Crystal	Symmetry	System	Theory	Volume [Å³/atom]
PtVGeSi	Pm	-	PET-OMat-S (machine-learned potential)	15.3
GaBN2	P-4m2	-	PET-OMAD-S (machine-learned potential)	8.4
TiCoGe	P-62m	under biaxial strain of +0.75% in the (0001) plane	MACE-MPA-0 (machine-learned potential)	13.9
Hf3SnO8	P-43m	-	PET-OMat-S+D3(BJ) (machine-learned potential)	11.1